The (10-11) facet of Pd2Te3 (R-3c) (5.8 Å film) was studied in MGGAC, where its DOS within ~0.2 eV of EF equals 0.589 states/eV per atom.